{"formula": "MnSiO3", "sg": "Pmma, no. 51", "xc": "rVV10", "remark": "not the ground state", "K_0 [GPa]": 63, "experimental value": "MnSiO3 (clinopyroxene P21/c): bulk modulus 102 GPa"}
{"formula": "CaLa2Cu", "sg": "P4mm, no. 99", "xc": "PET-MAD-S 1.6 (machine-learned potential)", "K_0 [GPa]": 29}
{"formula": "Mg3HfZr2Ir3Al3", "sg": "Imm2, no. 44", "xc": "PET-OMAD-S (machine-learned potential)", "K_0 [GPa]": 141}
{"formula": "Ti2ZnIn", "sg": "P4/mmm", "xc": "PET-MAD-S 1.6 (machine-learned potential)", "K_0 [GPa]": 100}
{"formula": "Pt3Au2", "sg": "P-3m1", "xc": "HSE", "K_0 [GPa]": 216}
{"formula": "Mg2ScZrAu2In2", "sg": "P-4m2, no. 115", "xc": "GGA-PBEsol", "K_0 [GPa]": 92}
{"formula": "YHS2", "sg": "Pmn21, no. 31", "xc": "rVV10", "K_0 [GPa]": 30}
{"formula": "LiCuIn2Te2Se2", "sg": "Fmm2, no. 42", "xc": "PBE0-1/3", "K_0 [GPa]": 42}